| Compound | Method | Remark | Result | observed |
|---|---|---|---|---|
| crystalline MoWN2 on top of HfSiO4, with 2 interfacial O atoms per nm² | r²SCAN with HSE06 band edges | a learned potential made the glass; doubtful | ΦBp 4.17 eV | - |
| film of hexagonal Zr5Ge3(0001) on monoclinic As2Te3(001) | r²SCAN+rVV10 | - | shortest nearest-neighbor distance across the interface 2.62 angstrom; interface dipole potential step ΔV -1.41 eV | - |
| In0.25Al0.75As0.1875P0.8125/AlAs0.3125P0.6875 on GaAs(110) | HSE06 + spin-orbit coupling | - | conduction band offset of AlAs0.3125P0.6875 with respect to In0.25Al0.75As0.1875P0.8125 -0.129 eV; valence band offset of In0.25Al0.75As0.1875P0.8125 with respect to AlAs0.3125P0.6875 0.001 eV; calculated band gap Eg of In0.25Al0.75As0.1875P0.8125 2.114 eV; calculated band gap Eg of AlAs0.3125P0.6875 1.986 eV | - |
| GaN(10-10) contacted by Ti | r²SCAN with HSE06 band edges | this method failed its lab check | ΦBn 0.89 eV; ΦBp 2.26 eV | Ti on GaN: Schottky barrier for electrons = 0.58 eV (film, current-voltage), Schottky barrier for holes = 2.3 eV (chemically cleaned, air-exposed surface, SXPS) |